First-principles data

r2SCAN+rVV10 gives AlRbCs2As2 (space group Ibam, no. 72) a Vzz(Cs) of -10.6 ×10²¹ V/m², a η of the EFG at Cs of 0.93, a magnitude of CQ(Cs) of 0.877 MHz, a position of the highest-frequency peak in the cesium NQR spectrum of 0.170 MHz, a Vzz(Rb) of -10.7 ×10²¹ V/m² and a η of the EFG at Rb of 0.15.

r2SCAN+rVV10 predicts that Ag3K4Cl10 (space group I4/mmm, no. 139) has an Im ε_inter at ħω = 3 eV of 0.28 and an Im ε_inter at ħω = 5 eV of 0.03.

r2SCAN predicts that GaAuTi (space group Immm, no. 71) has a Bader volume averaged over Ti sites of 11.2 Å³, a Bader volume averaged over Au sites of 22.6 Å³ and a Bader volume averaged over Ga sites of 15.3 Å³.

r2SCAN gives hexagonal ReB2 (space group P63/mmc, no. 194) an Im ε_inter at ħω = 0.5 eV of 2.4, an Im ε_inter at ħω = 0.75 eV of 1.2, an Im ε_inter at ħω = 1 eV of 0.67, an Im ε_inter at ħω = 1.25 eV of 0.62, an Im ε_inter at ħω = 1.5 eV of 1.1 and an Im ε_inter at ħω = 2 eV of 7.2.